Task: estimate the GGA-PBEsol result for randomly placed Sb atoms on Al sites in Al (aluminum) (#225) (2.9 defects per 100 lattice sites).
Answer: typical Sb–Sb NN distance 4.47 Å, typical distance d(Sb–Al) to the closest Al atom 2.89 Å and typical Al–Al NN distance 2.80 Å